[r²SCAN] Ruddlesden-Popper Ba₂PbO₄ (I4/mmm, #139): magnetization M = 0.00 μB per atom
[r²SCAN] tetragonal CsBa₂Nb₄N₈ (I4/mmm, #139): magnetization M = 0.00 μB per atom
[r²SCAN] YTa2O6 (Pmn21): magnetization M = 0.00 μB per atom
[r²SCAN] tetragonal WAl₃ (I4/mmm, #139): magnetization M = 0.00 μB per atom
[r²SCAN+rVV10] rhombohedral Mn₂Cr₂Te₅ (R3̄m, #166) (remark: the magnetic order is undecided): magnetization M = 0.00 μB per atom
[r²SCAN] tetragonal YBe₂Ge₂ (I4/mmm, #139): magnetization M = 0.00 μB per atom
[r²SCAN+rVV10] Na2B2Se7 (C2/c): magnetization M = 0.00 μB per atom
[r²SCAN+rVV10] Pb2P2Se6 (R-3): magnetization M = 0.00 μB per atom
[r²SCAN+U] tetragonal Rb₂NiF₅ (P4/mmm, #123): magnetization M = 0.00 μB per atom
[r²SCAN] triclinic GaSiO₂(PO₄) (P1, #1): magnetization M = 0.00 μB per atom
[r²SCAN] orthorhombic NaCu₂O₃ (Cmmm, #65): magnetization M = 0.00 μB per atom
[r²SCAN+rVV10] K16ZrPb12O4 (P-43n): magnetization M = 0.00 μB per atom